Calculated properties

- zinc-blende AlAs, B interstitial defect (B_i), in the energetically most favorable arrangement on its migration route: r²SCAN (remark: a rival form or path lies close; not checked against measurements) min eig(P_ij), elastic dipole tensor, q = +1, E_F − E_VBM = 0 (positive for expansion) 6.3 eV, elastic dipole P_mid (intermediate eigenvalue, positive for outward expansion of the crystal), charge +1, E_F = VBM 6.3 eV, P_1 in the +1 charge state for E_F = E_v (elastic dipole principal values ordered P_1 ≥ P_2 ≥ P_3, positive for dilatation of the crystal) 15.0 eV
- the reaction Cu(CH3CH(CH3)NC(CH3)NC(CH3)CH3)* → Cu* + CH3CH(CH3)NC(CH3)NC(CH3)CH3* on Cu(111): rev-vdW-DF2 breaking Cu-N bond distance at the TS 2.67 Å, ν‡ (magnitude of the imaginary frequency, fixed slab) 28 1/cm, net Bader charge of the adsorbate at the transition state -0.57 e, ZPE correction to E_a,fwd -0.06 eV
- Si–N bond-breaking reaction between H3PO4 and Si(NH2)2-NH in the Si3N4 model ring Si(NH2)2NH(SiH2NH) under aqueous conditions, 3 additional explicit water molecules, 1 M etchant, associative mechanism: ωB97M-V/SMD//B3LYP-D4 (remark: this method missed its lab check; ωB97M-V's Si-N barriers are far below those from measured etch rates) in vacuo electronic energy contribution to the free energy of activation at 25 °C 14.4 kJ/mol, solvation contribution to the Gibbs free energy of activation (implicit solvent, 25 °C) -7.8 kJ/mol, zero-point component ΔE_ZPE of the Gibbs activation energy at 25 °C 3.2 kJ/mol, thermal enthalpy term in the activation free energy at 25 °C -1.4 kJ/mol, −TΔS‡ at 25 °C 3.0 kJ/mol
- monoclinic HfO2, W interstitial defect (W_i), charge +1, spin 1/2, about C1 symmetry, nucleus: Hf with 7 O at 2.10 to 2.26 Å and 1 W at 2.84 Å, 2.84 Å from the atom with the most spin: PBEsol on HSE06 geometries N↑ − N↓ in the atom's Voronoi cell 0.015 electrons
- ligand redistribution TaF5(g) + SiH2I2(g) → TaF4I(g) + SiH2FI(g): transition-state theory with Eckart tunneling on r2SCAN-D4//ωB97X-D3(BJ) (remark: not checked against measurements) log10(k_∞/cm³ molecule⁻¹ s⁻¹) at 100 °C -21.3, log10(k_∞/cm³ molecule⁻¹ s⁻¹) at 200 °C -20.0, log10(k_∞/cm³ molecule⁻¹ s⁻¹) at 300 °C -19.0, log10(k_∞/cm³ molecule⁻¹ s⁻¹) at 400 °C -18.4
- HCl(g) + e⁻ → Cl⁻(g) + H(g): PBE0-D3(BJ)//ωB97X-D3(BJ) (remark: not checked against measurements) thermochemical threshold E_th(0 K) 0.78 eV
- indium gallium oxide (amorphous, 3 In per 1 Ga), In atom (bonded to 5 O at 2.03 to 2.25 Å), no defects, quench #3: r²SCAN (remark: such values missed their lab check, which had only other elements; a learned potential made the glass) C_Q(¹¹⁵In) 381 MHz, quadrupolar asymmetry 0.80
- SiO2 on the (001) surface of Si0.75Ge0.25 constrained in plane to the silicon lattice, Si atom (bonded to 4 O at 1.61 to 1.63 Å; 5.2 Å from the defect's centre; 1.4 Å into the amorphous SiO2 from the interface) at interstitial H (charge -1; 0.7 Å into the amorphous SiO2 from the interface) in a stack: PBEsol ΔSCF on HSE06 geometries (remark: atoms' shifts narrowly missed their lab check; one small model of the interface; the alloy is an ordered stand-in; the frozen core made Si's shifts 12% too large in test molecules) ΔE_B(Si 2p) relative to the same atom in the defect-free system -0.28 eV, contribution of initial-state effects to the silicon 2p XPS shift compared with the same atom without the defect -0.27 eV, final-state term of ΔE_B(Si 2p) relative to the same atom in the defect-free model -0.01 eV
- surface dissociation step N2(ad) → 2 N(ad) on ruthenium(0001) with a pre-existing fluorine coverage of 11.8 atoms per nm², 1.02 nm² of surface per periodic cell: r2SCAN+rVV10//rev-vdW-DF2 (remark: not checked against measurements) ΔE of reaction with adsorbates at infinite separation 0.24 eV
- gas-phase reaction P(OH) → P + OH: r2SCAN-D4//PBE0-D3(BJ) (remark: not checked against measurements) bond dissociation enthalpy (BDE) at 298 K 368.8 kJ/mol
- α-quartz SiO2 (P3221), Al on Si's site, charge +1, spin 1, about C2 symmetry, nucleus: O with 1 Si at 1.69 Å and 1 Al at 1.80 Å, with the most spin, mean of 2 alike: PBEsol on HSE06 geometries (remark: HSE06, which gave the structure, may spread the hole too far) ¹⁷O Fermi contact term -8.08 MHz, axial component of the ¹⁷O hyperfine tensor, (A∥ − A_iso)/2 -33.8 MHz, ¹⁷O quadrupole coupling constant -5.79 MHz, N↑ − N↓ in the atom's Voronoi cell 0.459 electrons
- gas-phase dissociative electron attachment e⁻ + Sc(OMe)2 → Sc(OMe) + OCH3⁻: B2GP-PLYP-D3(BJ)//ωB97X-D3(BJ) (remark: not checked against measurements; spin-contaminated) thermochemical threshold E_th(0 K) 3.21 eV
- P substitution for Si at the (101) TB in MnP-type NiSi, lowest-energy site, one solute atom per 1.01 nm²: r²SCAN shortest P-Ni distance from the solute 2.18 Å, shortest P-Si distance from the solute 2.66 Å, QTAIM charge of the P solute -0.36 e, volume of the Voronoi polyhedron around the P solute 11.7 Å3
- SiC (4H polytype, (0001) surface, each top Si singly H-terminated), etch step (*C)3SiH + OH(g) → (*C)3Si• + H2O(g) (OH• taking H), computational cell spanning 0.98 nm² in the surface plane: RPBE//r2SCAN+rVV10 (remark: not checked against measurements; on the hexagonally stacked one of this polytype's two terraces) reaction energy ΔE_r (free reactants → free products) -1.47 eV, reaction energy from separated reactants to adsorbed products -1.46 eV, E_des of the gaseous product -0.01 eV
- gallium zinc oxide (amorphous, 1 Ga per 2 Zn), O atom (bonded to 1 Ga and 3 Zn; 2.72 Å from the defect) at an O vacancy holding one H (charge -1; as H on metal; the missing O was bonded to 2 Ga and 1 Zn; nearest metals Ga at 1.6 Å, Ga at 1.7 Å, Zn at 2.1 Å, Zn at 2.6 Å and Zn at 3.5 Å): HSE06 on r2SCAN geometries (remark: such values missed their lab check; a learned potential made the glass; metals trap two of the electrons, and in HSE06 such forms are almost never as stable as charge +1) ¹⁷O quadrupole coupling constant (C_Q) 4.17 MHz
- interstitial hydrogen in amorphous indium gallium zinc oxide (In:Ga:Zn = 3:2:1), charge -1 (hydroxyl), O–In bond lengths 2.23, 2.27 and 2.27 Å, H to next O 2.03 Å: r²SCAN (remark: a learned potential made the glass; this method's wavenumbers just missed their lab check) O-H stretching frequency in the harmonic approximation 3628 1/cm, bond length d(O-H) 0.972 Å, Bader net charge on hydrogen 0.59 e